[r2SCAN] a-In-Zn-O (cation ratio In:Zn = 1:2), H atom (neighbours Zn at 1.63 Å (which has 3 O), Zn at 1.75 Å (3 O); nearest O at 2.62 and 2.75 Å) at an O vacancy holding one H (charge 0; as H on metal; the missing O was bonded to 1 In and 3 Zn; nearest metals Zn at 2.0 Å, Zn at 2.3 Å, Zn at 2.3 Å, In at 2.4 Å and Zn at 2.7 Å) (remark: not checked against measurements; a learned potential made the glass; it may ionize in a larger cell; this form is never the stable one in HSE06): isotropic hyperfine coupling a_iso(¹H) = 31.2 MHz, principal ¹H hyperfine coupling constant of least magnitude = 27.9 MHz, principal hyperfine parameter Aii of ¹H (second largest in magnitude) = 28.3 MHz, ¹H hyperfine interaction along the principal axis of strongest coupling = 37.5 MHz
[r2SCAN] low-density a-InGaZnO4 model with ρ = 5.53 g·cm⁻³, H atom (neighbours Zn at 1.82 Å (which has 3 O), In at 1.85 Å (4 O); nearest O at 2.33 and 2.58 Å) at an O vacancy holding one H (charge 0; as H on metal; the missing O was bonded to 2 In and 1 Ga; nearest metals In at 1.7 Å, In at 2.1 Å, Ga at 2.9 Å, Zn at 3.0 Å and Ga at 3.1 Å) (remark: not checked against measurements; a learned potential made the glass; it may ionize in a larger cell; this form is never the stable one in HSE06): isotropic hyperfine coupling a_iso(¹H) = 177 MHz, principal ¹H hyperfine coupling constant of least magnitude = 174 MHz, principal hyperfine parameter Aii of ¹H (second largest in magnitude) = 175 MHz, ¹H hyperfine interaction along the principal axis of strongest coupling = 181 MHz
[LAK on r2SCAN geometries] amorphous Ga2O3, H atom (neighbours Ga at 1.63 Å (which has 5 O), Ga at 1.65 Å (4 O); nearest O at 2.40 and 2.43 Å) at an O vacancy holding one H (charge 0; as H on metal; the missing O was bonded to 3 Ga; nearest metals Ga at 1.5 Å, Ga at 2.0 Å, Ga at 3.0 Å, Ga at 3.2 Å and Ga at 3.3 Å) (remark: not checked against measurements; a learned potential made the glass; this form is never the stable one in HSE06): isotropic hyperfine coupling a_iso(¹H) = 1.6 MHz, principal ¹H hyperfine coupling constant of least magnitude = 0.6 MHz, principal hyperfine parameter Aii of ¹H (second largest in magnitude) = 0.9 MHz, ¹H hyperfine interaction along the principal axis of strongest coupling = 3.3 MHz
[HSE06 on r2SCAN geometries] amorphous indium gallium zinc oxide with an atomic ratio of In:Ga:Zn = 1:3:6, H atom (neighbours Zn at 1.59 Å (which has 3 O), Zn at 1.73 Å (4 O), Ga at 2.13 Å (3 O); nearest O at 2.43 and 2.59 Å) at an O vacancy with one H 2.3 Å away (charge 0; as H on metal; the missing O was bonded to 1 Ga and 2 Zn; the metals nearest to the vacant site are Ga at 1.7 Å, Zn at 1.8 Å, Zn at 2.2 Å, Zn at 2.6 Å and Ga at 3.2 Å) (remark: not checked against measurements; a learned potential made the glass; this form is never the stable one in HSE06): isotropic hyperfine coupling a_iso(¹H) = 204 MHz, principal ¹H hyperfine coupling constant of least magnitude = 199 MHz, principal hyperfine parameter Aii of ¹H (second largest in magnitude) = 201 MHz, ¹H hyperfine interaction along the principal axis of strongest coupling = 210 MHz
[r2SCAN] amorphous indium gallium zinc oxide with an atomic ratio of In:Ga:Zn = 1:2:1, H atom (neighbours In at 1.79 Å (which has 5 O), Ga at 2.02 Å (5 O), Zn at 2.04 Å (4 O); nearest O at 2.37 and 2.41 Å) at an O vacancy with one H 3.8 Å away (charge 0; as H on metal; the missing O was bonded to 1 In and 2 Ga; the metals nearest to the vacant site are In at 1.5 Å, Ga at 1.8 Å, Zn at 2.3 Å, Ga at 2.8 Å and Zn at 3.7 Å) (remark: not checked against measurements; a learned potential made the glass; this form is never the stable one in HSE06): isotropic hyperfine coupling a_iso(¹H) = 24.1 MHz, principal ¹H hyperfine coupling constant of least magnitude = 23.2 MHz, principal hyperfine parameter Aii of ¹H (second largest in magnitude) = 23.5 MHz, ¹H hyperfine interaction along the principal axis of strongest coupling = 25.7 MHz
[HSE06 on r2SCAN geometries] amorphous In-Ga oxide (In:Ga = 1:1), H atom (neighbours Ga at 1.55 Å (which has 3 O), In at 1.95 Å (6 O); nearest O at 2.33 and 2.38 Å) at an O vacancy with one H 3.1 Å away (charge 0; as H on metal; the missing O was bonded to 1 In and 2 Ga; the metals nearest to the vacant site are Ga at 1.9 Å, Ga at 2.2 Å, In at 2.2 Å, Ga at 2.6 Å and Ga at 3.5 Å) (remark: not checked against measurements; a learned potential made the glass; it may ionize in a larger cell; this form is never the stable one in HSE06): isotropic hyperfine coupling a_iso(¹H) = 6.7 MHz, principal ¹H hyperfine coupling constant of least magnitude = 4.8 MHz, principal hyperfine parameter Aii of ¹H (second largest in magnitude) = 5.5 MHz, ¹H hyperfine interaction along the principal axis of strongest coupling = 9.9 MHz
[HSE06 on r2SCAN geometries] amorphous Ga-Zn oxide (Ga:Zn = 1:5), H atom (neighbours Ga at 1.61 Å (which has 3 O), Zn at 1.92 Å (3 O); nearest O at 2.77 and 2.78 Å) at an O vacancy holding one H (charge 0; as H on metal; the missing O was bonded to 2 Ga and 1 Zn; nearest metals Ga at 1.7 Å, Zn at 2.0 Å, Ga at 2.9 Å, Zn at 3.0 Å and Zn at 3.3 Å) (remark: not checked against measurements; a learned potential made the glass; it may ionize in a larger cell; this form is never the stable one in HSE06): isotropic hyperfine coupling a_iso(¹H) = 16.3 MHz, principal ¹H hyperfine coupling constant of least magnitude = 14.0 MHz, principal hyperfine parameter Aii of ¹H (second largest in magnitude) = 14.3 MHz, ¹H hyperfine interaction along the principal axis of strongest coupling = 20.4 MHz
[LAK on r2SCAN geometries] a-Ga-Zn-O (cation ratio Ga:Zn = 1:2), H atom (neighbours Zn at 1.64 Å (which has 2 O), Zn at 1.82 Å (3 O); nearest O at 2.62 and 2.69 Å) at an O vacancy holding one H (charge 0; as H on metal; the missing O was bonded to 4 Zn; nearest metals Zn at 1.5 Å, Zn at 1.6 Å, Zn at 1.8 Å, Zn at 2.4 Å and Zn at 3.5 Å) (remark: not checked against measurements; a learned potential made the glass; this form is never the stable one in HSE06): isotropic hyperfine coupling a_iso(¹H) = 265 MHz, principal ¹H hyperfine coupling constant of least magnitude = 263 MHz, principal hyperfine parameter Aii of ¹H (second largest in magnitude) = 265 MHz, ¹H hyperfine interaction along the principal axis of strongest coupling = 268 MHz